Computed values

1. pyridine adsorbed on bare α-quartz SiO2(0001), closed by siloxane bridges, undissociated, 0.70 molecules/nm²: ωB97M-V//r2SCAN+rVV10 (remark: not checked against measurements) electronic adsorption energy ΔE_ads, exothermic negative -0.44 eV
2. Si(100)-(2×1) with one NH₂ and one H on each dimer (NH₂ all on the same side of the row) and adsorbed OH, undissociated, 0.85 molecules/nm²: ωB97M-V//r2SCAN+rVV10 (remark: not checked against measurements; a bond of the surface opens) electronic adsorption energy ΔE_ads, exothermic negative -2.82 eV